Computed values

Within evGW0@r2SCAN, a 2D sheet of In₂TeSe [P-3m1] (thickness of 2 layers) is found to have a calculated lowest direct band-gap energy E_dir of 2.162 eV.